First-principles data

Ag2CuRhO4 (P2/m) by DFT (r2SCAN) -> bulk modulus K 155 GPa
ZnIr2Y5 (I4/mcm) by DFT (r2SCAN) -> bulk modulus K 65 GPa
Fe5IrAl6 (Cmmm) by DFT (r2SCAN) -> bulk modulus K 153 GPa
Hf2PdSi2 (C2/m) by DFT (r2SCAN) -> bulk modulus K 172 GPa
GaNi4Sb12 (Im-3) by DFT (r2SCAN) -> bulk modulus K 80 GPa
Sr2Co2As2N (C2/m) by DFT (r2SCAN) -> bulk modulus K 64 GPa
AlCu2Y (P63/mmc) by DFT (r2SCAN) -> bulk modulus K 90 GPa
TiF4 (Pnma) by r2SCAN+rVV10 -> bulk modulus K 32 GPa